Simulation summary

Crystal & System & Theory & Remark & Site-projected moment of K (Hirshfeld scheme) [Bohr magnetons] & net spin moment [Bohr magnetons] \\
\hline
1T-TiS$_{2}$ monolayer, free-standing, with adjacent upper-face and lower-face S vacancies at minimum separation and one K atom & at its final position after adsorption & r²SCAN+rVV10 & the spin state depends on the k-mesh & 0.01 & 4.99 \\